compound  space group  case  experimental value  method  theoretical band gap [eV]
21R-carborundum  -  -  band gap 2.86 eV (21R, 4.2 K, indirect, exciton gap (exciton binding energy not added))  DSH  3.01
Mg-Zn-Cd-Hg compound Mg₄ZnCd₃Hg₄  P-43m  on the lattice of Mg4ZnCd3In4  -  HSE06  0.00